DFT results

amorphous In-Ga-Zn oxide (In:Ga:Zn = 4:1:1), O atom (bonded to 1 In, 1 Ga and 1 Zn at 1.87 to 2.12 Å), defect-free, quenched sample 1 | r²SCAN with semicore states (remark: such values missed their lab check; a learned potential made the glass) | quadrupole coupling C_Q of ¹⁷O 4.02 MHz
F⁻ production by DEA to gas-phase SF3 with SF2 as the neutral fragment | ωB97M-V//ωB97X-D3(BJ) (remark: not checked against measurements) | thermochemical threshold energy at 0 K -0.88 eV
amorphous In-Ga-Zn oxide (In:Ga:Zn = 2:1:1), O atom (bonded to 1 In and 2 Ga; 3.42 Å from the defect) at interstitial H (charge -1; as H on metal; nearest metals Zn at 1.6 Å, Zn at 1.7 Å, In at 2.6 Å, Ga at 2.9 Å and Zn at 3.2 Å) | HSE06 on r²SCAN geometries (remark: such values missed their lab check; a learned potential made the glass; usually not the lowest form at this charge; includes a lasting rearrangement of the glass) | quadrupole coupling C_Q of ¹⁷O 5.19 MHz
amorphous gallium zinc oxide (2:1 Ga:Zn) with one O replaced by N, charge -1, as a nitride ion, with N bonded to Ga at 1.86 Å, Ga at 1.88 Å, Zn at 2.02 Å, Ga at 2.15 Å | r²SCAN (remark: a learned potential made the glass) | highest harmonic wavenumber of the defect's atoms, with the host held 784 cm-1 | Bader charge of that N -1.62 e
amorphous In-Ga-Zn oxide (In:Ga:Zn = 5:1:3), O atom (bonded to 4 In; 3.89 Å from the defect) at an O vacancy holding two H (charge +2; as one H on metal and a hydroxyl; the missing O was bonded to 3 In and 1 Ga; nearest metals Ga at 1.8 Å, In at 2.3 Å, In at 2.3 Å, In at 2.3 Å and In at 3.5 Å) | r²SCAN (remark: such values missed their lab check; a learned potential made the glass) | quadrupole coupling C_Q of ¹⁷O 2.84 MHz | field-gradient asymmetry η 0.70
F-atom loss on electron ionization of gaseous SiF2Cl (products: SiFCl⁺ + F + 2 e⁻) | B2GP-PLYP-D3(BJ)//ωB97X-D3(BJ) (remark: not checked against measurements) | thermochemical threshold energy at 0 K 14.59 eV
w-aluminium nitride, iron replacing aluminum, in its lowest form at each charge | DD-r²SCAN (remark: not checked against measurements) | lowest principal value of the elastic dipole (positive if it expands the crystal) (charge +1, Fermi level at the valence band top) 1.6 eV | middle principal value of the elastic dipole (positive if it expands the crystal) (charge +1, Fermi level at the valence band top) 1.6 eV | highest principal value of the elastic dipole (positive if it expands the crystal) (charge +1, Fermi level at the valence band top) 3.8 eV
Ir(111) (clean surface), Si atom (in Cl3Si; bonded to 3 Cl, and to Ir of the surface) of reacted Si2Cl6 (split into Cl2Si (on Ir), Cl3Si (on Ir) and Cl (on Ir)), coverage 0.98 per nm² | r²SCAN+rVV10 (remark: other products may be lower) | shortest bond length Si-Cl 2.06 Å | longest bond length Si-Cl 2.17 Å | bond length Si-Ir (to the surface) 2.27 Å | height above the adsorbate-free surface's top heavy atom 2.3 Å
a-InGaZnO4 (low density, 5.24 g/cc), In atom (with a share of the trapped electrons; neighbours O at 2.13, 2.29 and 2.50 Å; nearest metal Zn at 3.02 Å; 3.78 Å from the defect) at interstitial H (charge -1; as a hydroxyl; nearest metals Zn at 2.5 Å, In at 2.7 Å, In at 2.9 Å, Zn at 3.0 Å and In at 3.4 Å) | LAK on r²SCAN geometries (remark: such values missed their lab check, which had only other elements; a learned potential made the glass; the structure isn't a minimum in HSE06; it may ionize in a larger cell; metals trap two of the electrons, and in HSE06 such forms are almost never as stable as charge +1) | quadrupole coupling C_Q of ¹¹⁵In -359 MHz | field-gradient asymmetry η 0.55
Nb12O29 (space group C2/m) | RPBE//rev-vdW-DF2 (remark: not checked against measurements; has imaginary modes; open d shells are described poorly without a U) | energy of formation -2.51 eV per atom
perovskite BaTiO3:Hf (6 Hf_Ti per 8 f.u.), one quasi-random cell, stress-free, space group P4mm, pseudocubic axes a ≤ b ≤ c, single domain at 0 K and fixed strain | GGA-PBEsol (remark: the same calculation in r2SCAN+rVV10 missed its lab check; the cell is polar, so this may be a frozen ferroelectric's response; its symmetry isn't settled) | mean static permittivity 69.6 | static permittivity along a 85.5 | static permittivity along b 85.5 | static permittivity along c 37.9
aqueous conversion of [Fe(C2H3N3)2(H2O)4]³⁺ (octahedral, sextet, ligand bound by 2 ring N, protonated at ring N ×2) to [Fe(C2H3N3)(C2H4N3)(OH)(H2O)3]³⁺ (octahedral, sextet, ligand bound by 2 ring N, protonated at ring N ×3), balanced by liquid water; ligand, in any protonation state: 1,2,4-triazole | ωB97M-V/SMD//B3LYP-D4 with 12 explicit outer waters and a learned potential's vibrations (remark: not checked against measurements; unsure by about 10 kJ/mol) | standard Gibbs energy change at 25 °C 20.0 kJ/mol
α-cristobalite SiO2(101) with 4.9 single silanols per nm², band of the O-H stretch of weakly hydrogen-bonded OH bonded to Si (2 modes per cell) at the reacting site before the step O-HfCl3* + H2O → O-HfCl2(OH)* + HCl (earlier: HfCl4 binds at O-H and loses Cl as HCl), 1.6 nm² cell | r²SCAN+rVV10 (remark: not checked against measurements) | infrared intensity (per cell, field normal to the surface) 80 km/mol
MoO(C2H5)Cl3 adsorbed on Mo(110) | rev-vdW-DF2 (remark: some starts fell apart, so it may be short-lived) | Mo-O bond length within the adsorbate 1.96 Å
bare Cu(111) slab, reaction Ru(EtCp)2 → C14H17Ru* + H* (by C-H scission; Ru(EtCp)2 = bis(ethylcyclopentadienyl)ruthenium) at a full inhibitor layer of 2,2,6,6-tetramethyl-3,5-heptanedione (enol) (bound by Hthd → C11H19O2* + ½ H2; 1.3 per nm²), 1.48 nm² cell, gas at 10 Pa | transition-state theory on rev-vdW-DF2//r²SCAN+rVV10 (remark: not checked against measurements; assumes that the H is carried off; the inhibitors move aside, over an unknown barrier; with estimated vibrations) | log10 of the net rate per site in s⁻¹, ignoring competing reactions (150 °C) -10.5 | log10 of the net rate per site in s⁻¹, ignoring competing reactions (250 °C) -8.6 | log10 of the net rate per site in s⁻¹, ignoring competing reactions (350 °C) -7.3
a 2-atom Cu cluster on bare TiN(100), lowest form found, unreacted with the surface | RPBE (remark: the same calculation in r2SCAN+rVV10 missed its lab check) | binding energy per atom against isolated adatoms (positive if bound) 0.37 eV | energy to detach one atom as an isolated adatom 0.74 eV | energy per atom relative to the bulk metal 1.37 eV | binding energy per atom against free atoms (positive if bound) 1.67 eV
fluorosilicate glass (SiOF) with 7% F (modelled as Si36F8O68), one Kr atom, at one cell's bottleneck, in a ring of 8 Si and 8 O atoms, centred 2.41 Å from the nearest atom of the undisturbed glass, closest contact Kr to O 2.83 Å | r²SCAN on r²SCAN+rVV10 geometries (remark: not checked against measurements; the glass is a bond-switching model) | barrier to permeation (highest point of the easiest path through the glass, relative to the free gas) 0.99 eV | barrier to diffusion (highest point of the easiest path through the glass, relative to the lowest site) 1.08 eV
amorphous Al2O3 with 7.2 OH/nm², reaction O-H* + benzaldehyde → O-(benzaldehyde·H)*, 1.11 nm² cell | HSE06-D3(BJ)//r²SCAN+rVV10 (remark: not checked against measurements; one patch of a glass that a learned potential made; other bonds change too; the path is probably at a poor site; the slab has a lower form) | reaction energy (from the separated reactants to the adsorbed products, with the surface annealed) -1.14 eV
IrAl (space group Pm-3m), free-standing (111) slab, 0.78 nm thick,, 9 atomic layers, both faces Al-terminated, 300 K, current along [10-1] | RPBE on rescaled r²SCAN geometries (remark: not checked against measurements) | ballistic conductance per width (Fermi level shifted by -0.2 eV) 6.75 G₀/nm | ballistic conductance per width (Fermi level shifted by -0.1 eV) 6.37 G₀/nm | ballistic conductance per width (Fermi level shifted by +0.1 eV) 5.79 G₀/nm | ballistic conductance per width (Fermi level shifted by +0.2 eV) 5.92 G₀/nm
Sc,Nb-codoped polar orthorhombic HfO2 (Pca2₁) with 6.25% Sc and 6.25% Nb on the cation sites, stress-free, one quasi-random Hf28Sc2Nb2O64 cell | r²SCAN+rVV10 (remark: not checked against measurements) | mean optical permittivity 4.85
Se + CF3 dissociation channel of the isolated Se(CF3) molecule | ωB97M-V//ωB97X-D3(BJ) (remark: not checked against measurements) | bond dissociation energy at 0 K 2.68 eV
amorphous ZrF4, reaction Zr* + 4 F* + SiCl4(g) → Zr vacancy + ZrF3Cl(g) + SiFCl3(g) at a top Zr atom (originally bonded to 6 F), 1.39 nm² cell | r²SCAN+rVV10 (remark: this method missed its lab check on which materials etch; one site of one small amorphous model) | overall reaction energy per atom removed 2.63 eV
4-layer MoS2 with AbA BcB CaC AbA stacking, sites lettered from the bottom, anions in capitals, doped by two symmetric gates, carriers at 300 K, atoms held fixed | rev-vdW-DF2 with spin-orbit coupling (remark: not checked against measurements; rough if the carriers fill a light pocket) | Fermi level minus the valence band maximum with 3×10¹³ holes per cm² -84 meV | Fermi level minus the valence band maximum with 1×10¹³ holes per cm² -19 meV | Fermi level minus the valence band maximum with 0.3×10¹³ holes per cm² 23 meV | Fermi level minus the conduction band minimum with 0.3×10¹³ electrons per cm² -58 meV | Fermi level minus the conduction band minimum with 1×10¹³ electrons per cm² -24 meV | Fermi level minus the conduction band minimum with 3×10¹³ electrons per cm² 10 meV
zinc-blende SiGe (space group F-43m), Y on Si's site, an ordered alloy, net spin 1 μB at charge 0 and 0 μB at charge -1 | r²SCAN (remark: such energies were too low in their lab check) | vertical emission energy if radiative (electron capture at charge 0) 0.38 eV | vertical photoionization energy (electron release from charge -1) 0.72 eV | vertical emission energy if radiative (hole capture at charge -1) 0.06 eV | vertical photoionization energy (hole release from charge 0) 0.39 eV
the aqueous reaction HF + Zr(OH)3(NHZrF3) → ZrF4 + Zr(OH)3(NH2), undissociated molecules at 1 mol/L in pure water, no explicit solvent | ωB97M-V/C-PCM//B3LYP-D4 (remark: checked against only a few measurements) | Gibbs energy of reaction at 25 °C -80.8 kJ/mol
the gas-phase dissociative ionization e⁻ + GaMe2Br → GaMeBr + CH3⁺ + 2 e⁻ | PBE0-D3(BJ)//ωB97X-D3(BJ) (remark: not checked against measurements) | thermochemical threshold energy at 0 K 13.06 eV
exchange reaction TiCl4(g) + AlH(CH3)2(g) → TiHCl3(g) + Al(CH3)2Cl(g) | PW6B95-D3(BJ)//ωB97X-D3(BJ) (remark: not checked against measurements) | reaction enthalpy at 298 K 0.9 kJ/mol
ScNiGa2 (space group Cmcm), r2SCAN structure, axes a < c < b | PBEsol + Boltzmann transport with a constant mean free path (remark: not checked against measurements) | transverse orbital magnetoresistance Δρ/ρ (averaged over three axes, with field times mean free path at 100 T nm) 1.1 % | transverse orbital magnetoresistance Δρ/ρ (averaged over three axes, with field times mean free path at 1000 T nm) 25 % | longitudinal orbital magnetoresistance Δρ/ρ (averaged over three axes, with field times mean free path at 100 T nm) 0.35 % | longitudinal orbital magnetoresistance Δρ/ρ (averaged over three axes, with field times mean free path at 1000 T nm) 8.5 %
O at the Σ7 (321)[-111] symmetric tilt grain boundary in fcc Rh, one solute atom per 0.81 nm² | r²SCAN (remark: this method missed its lab check) | segregation energy from an interstitial site in bulk Rh (negative if bound) (most stable site) -1.00 eV
gaseous Ir(PMe3), name: (trimethylphosphine)iridium | binary-encounter-Bethe (BEB) theory on Hartree-Fock orbitals with an ωB97M-V threshold (remark: not checked against measurements; Hartree-Fock's electronic state may differ from DFT's) | total electron-impact ionization cross section at 50 eV 18.9 Å² | total electron-impact ionization cross section at 70 eV 19.5 Å² | total electron-impact ionization cross section at 100 eV 18.7 Å² | total electron-impact ionization cross section at 200 eV 14.6 Å² | total electron-impact ionization cross section at 500 eV 8.47 Å² | total electron-impact ionization cross section at 1000 eV 5.11 Å²
the reaction CCHCHC(O)CHC* → CHCHC* + CCHCO* on Ru(10-15) | optB88-vdW//rev-vdW-DF2 (remark: the same calculation in rev-vdW-DF2 missed its lab check) | activation barrier from the adsorbed reactant 0.58 eV
4H-carborundum, antisite silicon on the carbon sublattice next to a carbon monovacancy, 4H polytype, charge +1, spin 1/2, on the quasi-cubic site of C and the quasi-cubic site of C, about C1 symmetry, nucleus: Si with 3 C at 1.84 to 1.88 Å, with the most spin | DD-PBE0 on HSE06 geometries (remark: the isotropic part lacks core polarization) | isotropic ²⁹Si hyperfine coupling a -120 MHz | axial ²⁹Si hyperfine coupling b (A∥ = a + 2b) -23.8 MHz